Calculated properties

compound; space group; case; functional; result; experiment
Rb₄VO₄; P1̄, #2; -; PBE+U; largest single-site spin moment (m_max) 0.960 Bohr magnetons; -
FePO4; Cmcm; spins ferromagnetic; r2SCAN; ΔH_f -2.13 eV atom⁻¹; FePO4 (phase not stated): formation enthalpy -1297.5 kJ/mol, or -2.2413 eV/atom (298 K)
ScIn₃O₆; R3, #146; -; SevenNet-l3i5 (machine-learned potential); "G_H 61.17 GPa; polycrystalline Young's modulus (Hill) 162.3 GPa; c11 259.6 GPa; c12 136.4 GPa; c13 105.7 GPa; c33 205.5 GPa"; -
CsRbSnF₆; P3̄m1, #164; P3̄m1 ordering, 0% unlike pairs; LDA; atomic volume 16.5 A^3/atom; -
CsKBrI; P4mm; -; PBEsol+SOC; average electron effective mass 0.36 m_0; -
rutile NbO₂; P4₂/mnm, #136; -; r2SCAN; electronic DOS in a window of about ±0.2 eV centered on the Fermi energy 0.455 states/eV per atom; -
MgCd₃Te₄; Cm, #8; +2.4% biaxial (010) strain at constant perpendicular cell length; LDA; computed direct band gap 0.765 eV; -
SrCaAsCl; Pmmm, #47; -; PBEsol; "G_H 27.08 GPa; polycrystalline Young's modulus (Hill) 66.08 GPa; Poisson's ratio (Hill) 0.220; polycrystalline longitudinal sound velocity 4.586 km/s; transverse acoustic velocity v_T in polycrystalline form 2.747 km/s; Debye temperature from elastic constants 299.6 K"; -
RuIn3; P42/mnm; +1.5% uniaxial strain along [001]; r2SCAN; average electron effective mass 0.73 m_0; -
Ta₇W; Im3̄m, #229; (001)-plane biaxial strain: +3%; PBE; computed bandgap energy 0.00 eV; -
TaNbP₂; P6̄, #174; -; PET-OMAD-S (machine-learned potential); "G_H 43.90 GPa; polycrystalline Young's modulus (Hill) 119.5 GPa; c11 170.7 GPa; c12 133.4 GPa; c13 107.2 GPa; c33 267.6 GPa"; -
YLuGa₂O₆; I4̄2m, #121; under an applied pressure of 7.5 GPa; PBE; "cell parameter a 5.308 Å; lattice parameter c 7.584 Å; ρ 7.761 g/cm^3; mean distance to the closest neighbouring atom 2.004 Å; minimum distance from Ga to its nearest neighbors 1.896 Å; longest Ga bond length in the first coordination shell 1.962 Å"; -
VWS2Se2; -; sheet, on the lattice of NbWS2Se2; r2SCAN; electronic DOS in a window of about ±0.2 eV centered on the Fermi energy 0.468 states/eV per atom; -
ZnFeGa₄O₈; F4̄3m, #216; under an applied pressure of 9 GPa; revTPSS; largest single-site spin moment (m_max) 3.479 Bohr magnetons; -
rock salt ZnO; -; -; PBE+D3; relative energy vs. the wurtzite polymorph 131.5 meV per atom; -
NbReS₂Se₂; P3m1, #156; -; rev-vdW-DF2; atomic volume 19.6 A^3/atom; -
PbCdTe₂; P3m1, #156; -; LDA; hole effective mass (harmonic mean over directions) 0.395 m_0; -
SnGe₉Si₆; P3m1, #156; ε_[0001] = +0.5%, uniaxial; GFN1-xTB (tight binding); atomic volume 23.8 A^3/atom; -
NdNi₂P₄; Fddd, #70; -; PBE; ΔH_f -0.71 eV atom⁻¹; -
SnSi₂C₃; P6₃mc, #186; -; PBEsol; "hole effective mass (harmonic mean over directions) 0.563 m_0; G_H 133.7 GPa; polycrystalline Young's modulus (Hill) 322.9 GPa; c11 376.1 GPa; c12 99.50 GPa"; -
cubic BaZrO₃; -; -; PET-OMAD-S (machine-learned potential); bulk modulus 153 GPa; -
VAg₃; Pm3̄m, #221; uniaxial [111] strain of +1%, laterally clamped; PW91; magnetic moment per atom 0.87 μ_B/atom; -
LiCo₃O₆; C2/m, #12; (001)-plane biaxial strain: -1%; PBEsol; "largest single-site spin moment (m_max) 0.542 Bohr magnetons; strain energy 2.820 meV per atom; mean in-plane normal stress in the tension-positive convention -4.265 GPa"; -
TaAs; Fm3̄m, #225; -; PBE; atomic volume 18.3 A^3/atom; -